Simulation summary

SnGe2CSi8 in Cm; LDA (remark: doubtful: it includes the strain energy of another functional's geometry); mixing energy relative to SnGe3Si8 and SnC3Si8 in the P1 structure 90.48 meV/atom